Task: estimate the HSE06 result for substitutional Ga on the Al site (GaAl) in α-alumina (charge +1, spin 1/2, about C1 symmetry, nucleus: Al with 6 O at 1.82 to 2.00 Å, 1.85 Å from the atom with the most spin).
Answer: quadrupole coupling constant CQ(²⁷Al) -2.89 MHz, η 0.76, spin density integrated over the atom's Voronoi cell -0.009 electrons, PAW-sphere s spin population of the atom -0.003 electrons, net p-electron spin within the atom's projector augmented-wave sphere -0.005 electrons and d-orbital spin population in the atom's PAW sphere -0.002 electrons

Q: What does r²SCAN on HSE06 geometries give for the O-vacancy pair (ON–VN) in wurtzite aluminum nitride in No. 186 (charge -1, spin 1/2, about Cs symmetry, nucleus: Al with 4 N at 1.88 to 1.91 Å, 3.44 Å from the atom with the most spin, mean of 2 alike) (remark: the sign means little, as η is near 1)?
A: The quadrupole coupling constant CQ(²⁷Al) is -2.72 MHz.

Q: What does PBEsol on HSE06 geometries give for the Al-O pair (Al_Zn–O_i) in InGaZnO4 (IGZO) in No. 10 (Ga and Zn ordered in rows, charge 0, spin 1/2, about C1 symmetry, nucleus: Al with 5 O at 1.79 to 1.87 Å, part of the defect, 1.79 Å from the atom with the most spin) (remark: this charge is never the stable one)?
A: The quadrupole coupling constant CQ(²⁷Al) is 9.40 MHz and the spin density integrated over the atom's Voronoi cell is -0.005 electrons.